Formula & Symmetry & Method & E$_f$(V_Se) at the surface [eV] \\
\hline
AlGeSe$_3$ & P-31m, trigonal & r2SCAN+D4 & 1.16 \\
1T-ZrSe2 & P-3m1 & r2SCAN+rVV10 & 3.35 \\